First-principles data

Q: What does LAK on r2SCAN geometries give for a Ga atom (bonded to 4 O; to 5 O without the defect; 2.44 Å from the defect) at an O vacancy holding one H (charge +1; as H on metal; the missing O was bonded to 3 Ga and 1 Zn; nearest metals Ga at 2.1 Å, Zn at 2.2 Å, Ga at 2.4 Å, Ga at 2.5 Å and Ga at 3.1 Å) in a-InGaZnO4 (low density, 5.53 g/cc) (remark: such values missed their lab check; a learned potential made the glass; the structure isn't a minimum in HSE06)?
A: The quadrupole coupling C_Q of ⁷¹Ga is -16.0 MHz.